Simulation summary

## a stack of amorphous SiO2 between W(110) electrodes with 1.8 more O per nm², interface 1
GGA-PBEsol results
remark: one small model of the interface; the same calculation in HSE06 failed its lab check on electron barriers
hole Schottky barrier height at the metal/oxide interface: 3.49 eV

## (112)[1-10] symmetric tilt grain boundary in θ-CuAl2
PBEsol + Landauer transport results
remark: the same calculation in r2SCAN missed its lab check on pure metals' clean boundaries; may include another fault beside the boundary; a lower structure may exist
specific resistance: 0.518 fΩ m²
⟨R⟩, average electron reflection probability: 34.7 %
G/A (Landauer): 0.6709 ×10¹⁵ S/m²

## wurtzite Al0.75Sc0.25N with Mg on 4.17% of the cation sites and Zr on 4.17% of the cation sites, stress-free, one quasi-random Al32Sc12Zr2Mg2N48 cell
r2SCAN+rVV10 results
effective coordination number of Mg: 4.0
average length of bonds to Mg: 2.065 Å
effective coordination number of N: 3.8
average length of bonds to N: 1.944 Å

## alpha-quartz SiO2 [P3221], F on O's site next to F on O's site, charge -1, spin 1/2, about C1 symmetry, nucleus: Si with 4 O at 1.58 to 1.63 Å, 3.14 Å from the atom with the most spin
PBEsol on HSE06 geometries results
remark: this charge is never the stable one; the isotropic part lacks core polarization
isotropic part of the ²⁹Si hyperfine tensor: -34.1 MHz
anisotropic ²⁹Si hyperfine constant b (A∥ = a + 2b): -1.78 MHz

## HfO2(-111) (monoclinic, clean surface), one impact of a neutral 50 eV Ar atom, incident along the normal, aimed at a point 0.1 Å from the middle of the widest gap between the top atoms, on a line that passes 0.30 Å from O 2.0 Å below the top and 1.78 Å from Hf 1.5 Å below the top, slab at 0 K, depths below the host's highest atom, negative above it
r2SCAN molecular dynamics results
remark: one trajectory, not a mean
instantaneous slab kinetic energy (t = 0.8 fs): 0.00 eV
instantaneous slab kinetic energy (t = 5 fs): 0.00 eV
instantaneous slab kinetic energy (t = 9.2 fs): 0.00 eV
instantaneous slab kinetic energy (t = 13.4 fs): 0.03 eV
instantaneous slab kinetic energy (t = 17.7 fs): 0.26 eV
instantaneous slab kinetic energy (t = 22.5 fs): 3.14 eV

## the reaction CH2CH2CCCHCHC* → CHCH2CCCHCHC* + H* on Ir(211)
r2SCAN+rVV10//rev-vdW-DF2 results
remark: not checked against measurements
energy change of the surface reaction, each species adsorbed on its own: -0.37 eV

## glassy InGaZnO4, metal with a share of the trapped electrons at interstitial H (charge -1; with two electrons trapped on metals)
LAK ΔSCF on r2SCAN geometries results
remark: not checked against measurements; a learned potential made the glass; without the cell's charged background, about 0.2 eV higher per unit of positive charge; some sites may ionize in a larger cell; some sites aren't minima in HSE06; most sites include a lasting rearrangement of the glass; most sites are probably less stable than at charge +1
mean In 3d core-level binding-energy shift over the 14 sites bonded to 5 O (relative to the In mean in the defect-free film): -0.49 eV
site-averaged Zn 2p CLS (23 Zn sites, site BE minus mean Zn BE in the defect-free film): -0.17 eV
Zn 2p CLS (min. of 23 Zn sites, site BE minus average Zn BE in the defect-free film): -0.95 eV
Zn 2p core-level binding energy shift relative to the Zn average in the defect-free film (maximum over 23 sites where the atom is Zn): 0.25 eV
mean Zn 2p core-level binding-energy shift over the 19 sites bonded to 3 O (relative to the Zn mean in the defect-free film): -0.22 eV
mean Zn 2p core-level binding-energy shift over the 3 sites bonded to 4 O (relative to the Zn mean in the defect-free film): 0.00 eV

## the gas-phase dissociative ionization e⁻ + ZnEt(NH2) → ZnEt⁺ + NH2 + 2 e⁻
CCSD(T)//ωB97X-D3(BJ) results
remark: not checked against measurements
0 K thermochemical limit for the reaction: 10.65 eV

## clean Si0.75Ge0.25(001)-2×1, strained to the lattice of Si (−1.0%), reaction SiH3CH3(g) → SiH2CH3* + H* (dissociative adsorption; SiH2CH3 goes to the Ge atom and H to the Si atom) at the two atoms of one dimer (bare Si and bare Ge), 2.36 nm² cell
transition-state theory on rev-vdW-DF2//r2SCAN+rVV10 results
remark: r2SCAN+rVV10 missed its lab check on barriers; one random arrangement of the alloy
log10(k/s⁻¹) from the adsorbed state at 800 °C: 10.0
log10(k/s⁻¹) from the adsorbed state at 1000 °C: 10.4

## amorphous oxide with a metal composition of In:Ga:Zn = 3:1:2, In atom (bonded to 6 O at 2.04 to 2.29 Å), defect-free, melt-quenched sample 7
HSE06 on r2SCAN geometries results
remark: such values missed their lab check, which had only other elements; a learned potential made the glass
C_Q(¹¹⁵In): -278 MHz

## B4 ZnO, Sn_Zn-Li_Zn complex, charge +1, atom: Sn with 5 O at 1.97 to 2.15 Å, part of the defect
PBEsol ΔSCF on r2SCAN geometries results
remark: such values missed their lab check, which had only other elements
Sn 3d core-level binding energy shift relative to substitutional Sn on the Zn site in charge state +2: -0.90 eV

## solution-phase reaction CH3C(O)OOH + Ge(SiH3)3(OSiH3) → CH3COOH + Ge(SiH3)2(OSiH3)2 (solvent: water), 1 molar in pure water, molecules treated as undissociated, explicit solvent omitted
LC-ωPBE-D3(BJ)/SMD//B3LYP-D4 results
remark: checked against only a few measurements
Gibbs free energy of reaction at 25 °C: -435.6 kJ mol⁻¹

## the reaction CHNH2* → CHNH* + H* on Pt(111)
optB88-vdW//rev-vdW-DF2 results
remark: the same calculation in rev-vdW-DF2 missed its lab check
reaction barrier measured from the adsorbed reactant: 0.99 eV

## amorphous In-Zn-O with In:Zn = 1:1, O atom (bonded to 2 In and 2 Zn; 2.63 Å from the defect) at an O vacancy holding two H (charge 0; as two H on metals; the missing O was bonded to 4 In; nearest metals In at 2.1 Å, In at 2.2 Å, In at 2.2 Å, In at 2.3 Å and Zn at 3.5 Å)
HSE06 on r2SCAN geometries results
remark: such values missed their lab check; a learned potential made the glass
¹⁷O quadrupolar coupling constant C_Q: -1.79 MHz

## amorphous In-Ga-O with In:Ga = 1:2, O atom (neighbours Ga at 1.86 Å (which has 3 O), Ga at 1.88 Å (4 O), In at 2.25 Å (6 O); 2.88 Å from the defect) at an O vacancy (charge +1; the missing O was bonded to 1 In and 2 Ga; nearest metals Ga at 1.8 Å, Ga at 1.9 Å, In at 2.0 Å, Ga at 3.0 Å and Ga at 3.3 Å)
HSE06 on r2SCAN geometries results
remark: not checked against measurements; a learned potential made the glass; this form is never the stable one in HSE06
A_iso(¹⁷O): -61.0 MHz
principal ¹⁷O HFCC (smallest in magnitude): -51.3 MHz
¹⁷O hyperfine principal value (intermediate in magnitude): -51.7 MHz
¹⁷O HFC tensor principal value of greatest magnitude: -80.1 MHz

## pristine Ru(0001), full inhibitor layer of ethanethiol (bound by EtSH → C2H5S* + ½ H2), 1.57 nm² supercell, coverage of 6.3 molecules/nm²
r2SCAN+rVV10 results
remark: this method missed its lab check on layers' densities and losses
total reaction energy of the layer divided by its number of molecules: -2.17 eV
re-adsorption reaction energy of the least strongly bound molecule: -1.29 eV

## CH3CH(CH3)NCH2 adsorbate on CoSi2(111), Si-terminated
r2SCAN+rVV10//rev-vdW-DF2 results
remark: the same calculation in rev-vdW-DF2 missed its lab check
adsorbate binding energy (negative = attractive): -1.78 eV
formation energy referenced to gas-phase CH4, NH3 and H2: 2.93 eV

## the aqueous cleavage of the Si-H bond of Si(AsH2)(SiH3)(OH)-H (a cluster model of silicon with arsenic) by HF, 3 further explicit waters, etchant at 1 mol/L, associative path
ωB97M-V/SMD//B3LYP-D4 results
remark: this method missed its lab check
ΔE‡_elec(gas) contribution to ΔG‡ (25 °C): 13.3 kJ mol⁻¹
continuum solvation term of the activation Gibbs energy ΔG‡ at 25 °C: 8.0 kJ mol⁻¹
contribution of the zero-point energy change to the free energy of activation at 25 °C: -3.9 kJ mol⁻¹
finite-temperature enthalpy correction to the Gibbs free energy barrier (without ZPVE) at 25 °C: 0.6 kJ mol⁻¹
entropic component of the activation free energy (−TΔS, 25 °C): 48.9 kJ mol⁻¹

## two-atom system of uncharged Ca and Mo in free space, lowest electronic state found, classical scattering, repulsive part of the potential, Mo projectile on a stationary Ca target, lab-frame energy
scalar-relativistic r2SCAN results
remark: not checked against measurements
nuclear stopping cross-section εn at an incident energy of 339 eV: 559 eV Å²
nuclear stopping cross-section εn at an incident energy of 1018 eV: 1030 eV Å²
nuclear stopping cross-section εn at an incident energy of 3394 eV: 1840 eV Å²
nuclear stopping cross-section εn at an incident energy of 10182 eV: 2700 eV Å²

## amorphous oxide with a metal composition of In:Ga:Zn = 3:2:1, O atom (bonded to 2 Ga and 2 Zn; 3.97 Å from the defect) at an O vacancy (charge +2; the missing O was bonded to 4 In; nearest metals In at 2.4 Å, In at 2.6 Å, In at 2.6 Å, In at 2.7 Å and Ga at 3.8 Å)
r²SCAN results
remark: not checked against measurements; a learned potential made the glass; without the cell's charged background, about 0.2 eV higher per unit of positive charge; with the core hole its sign may differ
O 1s binding energy shift without final-state effects, relative to the O average in the defect-free film: 0.49 eV
initial-state oxygen 1s core-electron binding energy minus that of the same atom without the defect: 0.06 eV

## gas-phase dissociative electron attachment e⁻ + ZnEt2(PMe3) → ZnEt(PMe3)⁻ (as loosely held pieces) + C2H5
ωB97M-V//ωB97X-D3(BJ) results
remark: not checked against measurements
0 K thermochemical limit for the reaction: 2.14 eV

## LaNi2Ge2 [I4/mmm], r2SCAN structure
PBEsol + Boltzmann transport with a constant mean free path results
remark: not checked against measurements
[ρ(B) − ρ(0)]/ρ(0) (orbital, B ⊥ J, mean of three axes, Bλ = 100 T nm): 1.0 %
[ρ(B) − ρ(0)]/ρ(0) (orbital, B ⊥ J, mean of three axes, Bλ = 1000 T nm): 21 %
longitudinal orbital MR (three-axis average, field × mean free path = 100 T nm): 0.38 %
longitudinal orbital MR (three-axis average, field × mean free path = 1000 T nm): 8.3 %

## TiN(111) with a mixed O/OH termination (O:OH = 2:1) filling all sites of the next N layer, O atom (bonded to 3 Ti of the surface) of adsorbed atomic O, θ = 1.08 nm⁻²
r2SCAN ΔSCF on r2SCAN+rVV10 geometries results
remark: its lab check passed, but had no case like this; an idealized termination; a bond of the surface opens
binding energy Eb of the oxygen 1s level with respect to the Fermi energy after calibration to one experimental line: 530.72 eV

## hydroxyl-covered β-Ga2O3(010) slab with 5.8 terminal and 5.8 bridging OH per nm² of surface, Ga atom (in C2H6Ga; bonded to 2 C, and to 2 O of the surface) of the adsorbed product of the step O-H* + GaMe3 → O-GaMe2* + CH4, θ = 0.73 nm⁻²
r2SCAN ΔSCF on r2SCAN+rVV10 geometries results
remark: its lab check passed, but had no case like this; the product may have lower forms
ΔEB(Ga 2p3/2) relative to the substrate line: -0.27 eV
ΔBE_initial(Ga 2p3/2) vs. substrate peak: -0.11 eV
final-state term of ΔEB(Ga 2p3/2) relative to the substrate peak: -0.16 eV

## O dangling bond (backed by one Hf) near the interface of amorphous HfO2 on monolayer WSe2, 1.3 Å into the a-HfO2 from interface 1
HSE06+D3(BJ) results
remark: one site in one model; shallow levels aren't counted
thermodynamically stable charge state for a Fermi energy at the VBM of single-layer WSe2: 1 e
thermodynamically stable charge state q at EF = Ec of monolayer WSe2: -1 e

## wurtzite-type GaN with magnesium substituted on 8.33% and zirconium on 8.33% of the cation sites, (0001) film, biaxial strain ε = -2%, one Ga40Mg4Zr4N48 quasirandom cell, no domain walls
r²SCAN results
remark: the same calculation in r2SCAN+rVV10 missed its lab check
clamped-film piezoelectric coefficient d33,f along the film normal: 2.38 pm/V

## MIM capacitor with TiN(001) electrodes, amorphous HfO2 and amorphous SiO2 dielectrics and 1.7 added O per nm², O atom (bonded to 1 Si at 1.65 Å and 2 Hf at 2.12 to 2.35 Å; bonded to the added Si; 4.4 Å into the amorphous HfO2 from the electrode's outer plane) at Si on Hf's site (3.4 Å into the amorphous HfO2 from the electrode's outer plane) in a stack
PBEsol ΔSCF on r2SCAN geometries results
remark: atoms' shifts narrowly missed their lab check; one small model of the interface; includes a wider rearrangement of the stack; the oxide's binding energies are probably too high
binding energy of the oxygen 1s core level from the Fermi energy, calibrated using one experimental line: 531.79 eV

## dangling bond of N3≡Ga• type near the SiO2 interface with both polar faces of GaN, 0.7 Å into the GaN from interface 1, the Ga face, (0001), of GaN against SiO2, total charge 0, reaction: Ga• + H2 → Ga-H + H
HISS results
remark: one path at one site in one model; the released atom ends up bonded, not free; the reactants have a lower arrangement; not checked against measurements
energy of the final state relative to the initial state: -0.07 eV

## Ce-doped monoclinic HfO2 (P21/c) with 6.25% of cation sites substituted, epitaxially strained to the (001) plane of the polar phase at -2% biaxial strain, in its own lowest-energy orientation, single Hf30Ce2O64 SQS
r2SCAN+rVV10 results
remark: not checked against measurements
orientationally averaged static dielectric constant, clamped cell: 17.4
clamped out-of-plane static dielectric constant with the long axis normal to the film and the 2-fold axis in-plane: 15.3
average high-frequency dielectric constant ε∞: 4.74
minimum principal static dielectric constant (clamped, constant strain): 14.8
middle eigenvalue of the static dielectric tensor at fixed strain: 18.2
largest principal static εr at constant strain: 19.3

## gas-phase dissociative ionization e⁻ + IrMe(CO)3 → Ir(CO)3⁺ + CH3 + 2 e⁻
PBE0-D3(BJ)//ωB97X-D3(BJ) results
remark: not checked against measurements
0 K thermochemical limit for the reaction: 10.50 eV

## surface reaction CH2CCHCCH2_ads → CH2CCHCCH_ads + H_ads on single-crystal Mo(111)
rev-vdW-DF2 results
remark: not checked against measurements
energy change of the surface reaction, each species adsorbed on its own: -0.40 eV

## gaseous ScH2(OH), name: dihydrido(hydroxo)scandium
r2SCAN-D4//ωB97X-D3(BJ) results
remark: not checked against measurements
vertical IP: 9.17 eV
adiabatic IP (cation undergoes rearrangement): 7.02 eV
E(neutral) − E(anion) with both at the neutral equilibrium geometry: 0.53 eV
adiabatic electron affinity: 0.76 eV
vertical detachment energy (VDE) of the anion: 0.96 eV